{"compound": "clean (2×2) adatom-reconstructed Si(111) surface, with rest atoms, after uptake of 15.6 F atoms/nm²", "system": "reaction HF(g) → F(surface) + 1/2 H2(g), lateral cell area of 1.53 nm²", "method": "RPBE//r²SCAN+rVV10", "remark": "r2SCAN+rVV10 missed its lab check on metals; a rebuilt layer, which a real surface needn't reach", "average reaction energy from zero to this coverage [eV]": -1.29}
{"compound": "4H-SiC(112̄0) with 14.9 S per nm² adsorbed onto the initially bare surface", "system": "reaction S(g) → S(surface), lateral cell area of 1.07 nm²", "method": "r²SCAN+rVV10", "remark": "this method missed its lab check on metals; a rebuilt layer, which a real surface needn't reach", "average reaction energy from zero to this coverage [eV]": -3.83}